Benchmark for YAu2Si2 (I4/mmm)

Lattice constant a
- experiment: 4.23 Å (ThCr2Si2 type, X-ray powder diffraction)
- calculated, DFT-PBE: 4.268 Å
- calculated, DFT-r2SCAN: 4.248 Å
- calculated, DFT-PBEsol: 4.209 Å

Lattice constant c
- experiment: 10.18 Å (ThCr2Si2 type, X-ray powder diffraction)
- calculated, DFT-PBE: 10.24 Å
- calculated, DFT-r2SCAN: 10.18 Å
- calculated, DFT-PBEsol: 10.13 Å